1. Ti2Hg2O [P-3m1]: DFT-r2SCAN bulk modulus 117 GPa
2. K2GeP2 [Ibam]: r2SCAN+rVV10 bulk modulus 28 GPa
3. Ba5Ru2O9I2 [P63/mmc]: r2SCAN+rVV10 bulk modulus 46 GPa
4. Sc4Ti9C11 [C2/m]: DFT-r2SCAN bulk modulus 179 GPa
5. Sc4Ir3Sn [P4/mmm]: DFT-r2SCAN bulk modulus 145 GPa
6. Al3VO6 [P21/m]: r2SCAN+U bulk modulus 196 GPa
7. CsBa2Ta3O10 [P4/mmm]: DFT-r2SCAN bulk modulus 98 GPa
8. GdAl [Pbcm]: DFT-r2SCAN bulk modulus 63 GPa
9. SrCu9In2 [P4/mbm]: DFT-r2SCAN bulk modulus 106 GPa
10. Sr2Mn2O5 [Pbam]: r2SCAN+U bulk modulus 122 GPa
11. BiIn2O3F3 [P21/c]: DFT-r2SCAN bulk modulus 105 GPa
12. LiRuGaSn [F-43m]: r2SCAN+rVV10 bulk modulus 119 GPa